Calculated properties

* YbIn₂O₄ (C2/m, No. 12): PET-OMat-S (machine-learned potential) Voigt–Reuss–Hill shear modulus 39.07 GPa, VRH Young's modulus 104.4 GPa, highest zone-center phonon frequency of the computed cell 536.5 1/cm, isotropic Poisson ratio (VRH) 0.337, polycrystalline longitudinal elastic wave velocity v_l 4.681 km s⁻¹, isotropic aggregate V_S 2.323 km s⁻¹
* Ag₂CuPS₄ (I4̄2m, No. 121): MACE-MPA-0 (machine-learned potential) Voigt–Reuss–Hill shear modulus 16.15 GPa, VRH Young's modulus 44.18 GPa, elastic stiffness constant C11 68.93 GPa, elastic stiffness constant C12 43.71 GPa, elastic stiffness constant C13 49.64 GPa, elastic stiffness constant C33 84.35 GPa
* In₅P₂AsSb₂ (I4̄m2, No. 119): DFT-r2SCAN Voigt–Reuss–Hill shear modulus 27.21 GPa, VRH Young's modulus 69.98 GPa, elastic stiffness constant C11 96.84 GPa, elastic stiffness constant C12 24.98 GPa, elastic stiffness constant C13 42.30 GPa, elastic stiffness constant C33 77.34 GPa
* Au₃In₄ (C2/m, No. 12): SevenNet-0 (machine-learned potential) Voigt–Reuss–Hill shear modulus 8.27 GPa, VRH Young's modulus 23.63 GPa, isotropic Poisson ratio (VRH) 0.429, polycrystalline longitudinal elastic wave velocity v_l 2.535 km s⁻¹, isotropic aggregate V_S 0.895 km s⁻¹, Debye temperature from elastic constants 104.8 K
* Sr₂In (P6̄2m, No. 189): WC Voigt–Reuss–Hill shear modulus 10.80 GPa, VRH Young's modulus 28.36 GPa, elastic stiffness constant C11 40.23 GPa, elastic stiffness constant C12 18.09 GPa, elastic stiffness constant C13 21.50 GPa, elastic stiffness constant C33 27.98 GPa
* MgZrNi2 (P42/mmc): PET-OMat-S (machine-learned potential) Voigt–Reuss–Hill shear modulus 37.21 GPa, VRH Young's modulus 98.97 GPa, highest zone-center phonon frequency of the computed cell 287.0 1/cm, relative energy vs. Fm3̄m ordering 63.30 meV per atom, isotropic Poisson ratio (VRH) 0.330, polycrystalline longitudinal elastic wave velocity v_l 4.856 km s⁻¹
* In₂AlN₂As (P3m1, No. 156): PET-OMAD-S (machine-learned potential) Voigt–Reuss–Hill shear modulus 24.52 GPa, VRH Young's modulus 67.98 GPa, elastic stiffness constant C11 126.5 GPa, elastic stiffness constant C12 85.11 GPa, elastic stiffness constant C13 73.03 GPa, elastic stiffness constant C33 185.7 GPa
* WCu7 (Fm-3m): DFT-r2SCAN Voigt–Reuss–Hill shear modulus 57.90 GPa, VRH Young's modulus 156.5 GPa, elastic stiffness constant C11 216.2 GPa, elastic stiffness constant C12 155.4 GPa, elastic stiffness constant C44 88.97 GPa, isotropic Poisson ratio (VRH) 0.351